compound; case; theory; remark; result
gaseous Mg(EtCp)2; name: bis(ethylcyclopentadienyl)magnesium; G0W0@ωB97X-D3(BJ)//ωB97X-D3(BJ); not checked against measurements; "ionization energy of occupied level 14, counted from the highest, degenerate levels grouped 17.4 eV; ionization energy of occupied level 15, counted from the highest, degenerate levels grouped 17.8 eV; ionization energy of occupied level 16, counted from the highest, degenerate levels grouped 20.3 eV; ionization energy of occupied level 17, counted from the highest, degenerate levels grouped 22.1 eV; ionization energy of occupied level 18, counted from the highest, degenerate levels grouped 24.5 eV; ionization energy of occupied level 19, counted from the highest, degenerate levels grouped 26.6 eV"
gaseous ZnEt(iBu); name: ethyl(isobutyl)zinc; G0W0@ωB97X-D3(BJ)//ωB97X-D3(BJ); not checked against measurements; "ionization energy of occupied level 14, counted from the highest, degenerate levels grouped 16.4 eV; ionization energy of occupied level 15, counted from the highest, degenerate levels grouped 18.4 eV; ionization energy of occupied level 16, counted from the highest, degenerate levels grouped 19.7 eV; ionization energy of occupied level 17, counted from the highest, degenerate levels grouped 21.4 eV; ionization energy of occupied level 18, counted from the highest, degenerate levels grouped 22.3 eV; ionization energy of occupied level 19, counted from the highest, degenerate levels grouped 23.5 eV"
gaseous Ga(EtCp); name: (ethylcyclopentadienyl)gallium; G0W0@ωB97X-D3(BJ)//ωB97X-D3(BJ); not checked against measurements; "ionization energy of occupied level 14, counted from the highest, degenerate levels grouped 20.3 eV; ionization energy of occupied level 15, counted from the highest, degenerate levels grouped 22.2 eV; ionization energy of occupied level 16, counted from the highest, degenerate levels grouped 22.3 eV; ionization energy of occupied level 17, counted from the highest, degenerate levels grouped 24.8 eV; ionization energy of occupied level 18, counted from the highest, degenerate levels grouped 25.1 eV; ionization energy of occupied level 19, counted from the highest, degenerate levels grouped 26.9 eV"
gaseous GaF3(SMe2); name: (dimethyl sulfide)trifluorogallium; G0W0@ωB97X-D3(BJ)//ωB97X-D3(BJ); not checked against measurements; "ionization energy of occupied level 14, counted from the highest, degenerate levels grouped 21.3 eV; ionization energy of occupied level 15, counted from the highest, degenerate levels grouped 24.3 eV; ionization energy of occupied level 16, counted from the highest, degenerate levels grouped 26.9 eV; ionization energy of occupied level 17, counted from the highest, degenerate levels grouped 27.0 eV; ionization energy of occupied level 18, counted from the highest, degenerate levels grouped 35.2 eV"